Crystal & Symmetry & Functional & Result \\
\hline
K$_{3}$Y$_{3}$TcO$_{8}$ & R$\bar{3}$m & r2SCAN & electron density of states mass 5.3 m_e; effective density of conduction states at 300 K 3e+20 per cm³; distance to the next conduction band of its spin 0.10 eV; hole mass 3.1 m_e; hole density of states mass 4.2 m_e; effective density of valence states at 300 K 2.1e+20 per cm³ \\
LaMoB$_{3}$ & P2$_{1}$/m & r2SCAN & mean Bader charge (La) 1.13 e; mean Bader charge (Mo) 0.78 e; mean Bader charge (B) -0.64 e \\
Zr$_{2}$RuPdSb$_{2}$ & I$\bar{4}$2d & r2SCAN & elastic constant (C11) 218 GPa; elastic constant (C12) 100 GPa; elastic constant (C13) 101 GPa; elastic constant (C33) 223 GPa; elastic constant (C44) 67.3 GPa; elastic constant (C66) 65.4 GPa \\
Pd$_{2}$SnSe$_{3}$ & P$\bar{3}$m1 & r2SCAN & mean Bader basin volume (Pd) 17.6 Å³; mean Bader basin volume (Sn) 21.8 Å³; mean Bader basin volume (Se) 23.5 Å³ \\
La12Al5Sn & Immm & r2SCAN & mean Bader charge (La) 0.80 e; mean Bader charge (Al) -1.50 e; mean Bader charge (Sn) -2.07 e \\
Sr$_{3}$Pd$_{2}$Sn$_{4}$ & C2/m & r2SCAN & volume 27.1 Å³ per atom \\
Gd$_{3}$Sn$_{7}$ & Cmmm & r2SCAN & sizes of spin moments (with spin-orbit coupling, Gd) 7.13 μB \\
La$_{2}$AuSn$_{2}$ & C2/m & r2SCAN & magnetisation 0.068 T; spin polarisation at Fermi level -36 % \\
Ba$_{2}$Pt$_{6}$InGa & R$\bar{3}$m & r2SCAN & wavelength (dip in reflectance) 580 nm; reflectance (dip in reflectance) 48 % \\
YAu$_{3}$Zn$_{3}$ & R$\bar{3}$ & r2SCAN & interband ε2 (0.5 eV) 57; interband ε2 (0.75 eV) 55; interband ε2 (1 eV) 39; interband ε2 (1.25 eV) 36; interband ε2 (1.5 eV) 33; interband ε2 (2 eV) 27 \\
CaYPS & R3m & r2SCAN & energy above hull 84 meV/atom; cohesive energy 5.22 eV/atom; density 3.42 g/cm³ \\
La$_{2}$Ru$_{2}$Sn$_{2}$N & C2/m & r2SCAN & elastic constant (C46) 5.3 GPa \\
TiTa$_{2}$O$_{6}$ & C2/m & r2SCAN+U & elastic constant (C11) 417 GPa; elastic constant (C12) 109 GPa; elastic constant (C13) 185 GPa; elastic constant (C22) 484 GPa; elastic constant (C23) 127 GPa; elastic constant (C33) 398 GPa \\
Ti$_{2}$Fe$_{2}$Ru$_{2}$GaAl & P$\bar{4}$m2 & r2SCAN & mean Bader charge (Ti) 1.37 e; mean Bader charge (Fe) -0.54 e; mean Bader charge (Ru) -1.73 e; mean Bader charge (Ga) 0.03 e; mean Bader charge (Al) 1.75 e \\
Au$_{10}$Zn$_{2}$Bi & Fmmm & r2SCAN & mean Bader basin volume (Au) 19.4 Å³; mean Bader basin volume (Zn) 11.2 Å³; mean Bader basin volume (Bi) 23.9 Å³ \\
K2NpTa3O12 & R-3m & HSE06 & calculated band gap 2.54 eV \\